Calculated properties

Q: What does DFT-PBE give for HfTiCo3GeSi3 (Pm, no. 6)?
A: The lattice constant a is 5.958 Å, the lattice constant b is 3.899 Å, the lattice constant c is 5.998 Å, the density is 7.584 g/cm³, the mean distance to the nearest neighbour is 2.393 Å and the β of the conventional cell is 118.4 °.

Q: What does DFT-PBE give for Y3AlO6 (Cm) (+2.25% shear strain between [100] and [010])?
A: The mean distance to the nearest neighbour is 2.062 Å, the shortest distance from Al to its first shell of neighbours is 1.742 Å and the longest distance from Al to its first shell of neighbours is 1.911 Å.

Task: estimate the SevenNet-l3i5 (machine-learned potential) result for FeNiB2 (Pmc21).
Answer: volume 8.1 Å³/atom

Task: estimate the DFT-PBE result for Cd2CrO4 (I4/mmm) (at 5 GPa).
Answer: lattice constant a 3.647 Å, lattice constant c 12.18 Å, density 6.987 g/cm³, mean distance to the nearest neighbour 1.985 Å, shortest distance from Cr to its first shell of neighbours 1.823 Å and longest distance from Cr to its first shell of neighbours 1.997 Å

Task: estimate the DFT-PBE result for YLuO3 (P3m1, no. 156) (remark: without LO-TO splitting).
Answer: top optical phonon 500 cm-1

Q: What does DFT-PBE give for AuCuV2Te4 (P-6m2, no. 187) (at 15 gigapascals)?
A: The volume is 19.9 Å³/atom.

Q: What does DFT-PBEsol give for alpha-zirconium?
A: The density of states within about 0.2 eV of the Fermi level is 1.028 states/eV per atom.

Task: estimate the PBE0@PBE result for SrMg2Bi2 (P-3m1, no. 164) (uniaxially strained by +2.4% along [11-20]).
Answer: theoretical band gap 1.60 eV

Task: estimate the DFT (LDA) result for Ga3AlAsP2Sb (Amm2) (remark: doubtful: it includes the strain energy of another functional's geometry).
Answer: energy of formation -0.34 eV/atom

Task: estimate the Stillinger-Weber (force field) result for ZnS (zinc sulphide) (P63mc, no. 186) (+2% isotropic strain within the (0001) plane).
Answer: energy relative to the unstrained cell 4.552 meV/atom and mean in-plane stress, positive in tension 1.888 GPa

Q: What does DFT-PBEsol give for Ni3Pb2S2 (R-3m) (+3% biaxial strain in the (0001) plane) (remark: doubtful)?
A: The energy relative to the unstrained cell is 9.962 meV/atom.

Task: estimate the HSE06@PBE result for Sn2OF2 (C2/m, no. 12) (+1% isotropic strain within the (001) plane).
Answer: theoretical smallest direct gap 3.428 eV